Calculated properties

PET-OMat-S (machine-learned potential) run on HfTiNbAu (P4mm) finished: bulk modulus B = 135 GPa
DFT (LDA) run on AgHg₂GaSe₄ (I4̄2m) finished: bulk modulus B = 61 GPa
DFT-PBEsol run on Pd4ZnCuAl2 (Cmmm) finished: bulk modulus B = 177 GPa
PET-MAD-S 1.6 (machine-learned potential) run on IrRhCuSi (F4̄3m) finished: bulk modulus B = 236 GPa
hybrid DFT (HSE06) run on TaMoGa (I4mm) finished: bulk modulus B = 208 GPa
DFT-PBEsol run on Mn₅Si (Cmmm) finished: bulk modulus B = 262 GPa
SevenNet-0 (machine-learned potential) run on Ga₃AlAsSb₃ (Pmm2) finished: bulk modulus B = 46 GPa
MACE-MPA-0 (machine-learned potential) run on LaYTl₂S₄ (P2/m) finished: bulk modulus B = 39 GPa
DFT-PBEsol run on La₂CoRhSi₆ (Amm2) finished: bulk modulus B = 126 GPa
DFT-PBEsol run on RbMgAsBr₅Cl (P1) finished: bulk modulus B = 15 GPa
DFT (LDA) run on SnSi₅ (P2/m) finished: bulk modulus B = 84 GPa
rVV10 run on Lu₂PbCl₂ (R3̄m) finished: bulk modulus B = 28 GPa
MACE-MPA-0 (machine-learned potential) run on GeSn₂Si (Cm) finished: bulk modulus B = 49 GPa
MACE-MPA-0 (machine-learned potential) run on CoNi₃S₄ (P4̄3m) finished: bulk modulus B = 54 GPa
DFT-PBEsol run on Zn₃ZrTi₂N₆ (P31m) finished: bulk modulus B = 197 GPa
DFT-PBEsol run on Mg4Cu4SnSb3 (P-43m) finished: bulk modulus B = 74 GPa
PET-OMAD-S (machine-learned potential) run on Ga₅P₄As (I4̄m2) finished: bulk modulus B = 75 GPa
DFT-PBEsol run on Lu2SbO2 (I4/mmm) finished: bulk modulus B = 83 GPa
Stillinger-Weber (force field) run on Cd7S2Se3Te2 (R3m) finished: bulk modulus B = 51 GPa
DFT-PBEsol run on La₃YNi₄ (Cm) finished: bulk modulus B = 68 GPa
PET-OMat-S (machine-learned potential) run on MgCu₂SnTe₄ (I4̄2m) finished: bulk modulus B = 43 GPa
PET-MAD-S 1.6 (machine-learned potential) run on Ra₂BaSr₃Se₆ (Cm) finished: bulk modulus B = 39 GPa
DFT-PBEsol run on Ga₂PbTe₄ (C2/m) finished: bulk modulus B = 22 GPa
PET-OMat-S (machine-learned potential) run on VRuCo₂ (P4/mmm) finished: bulk modulus B = 236 GPa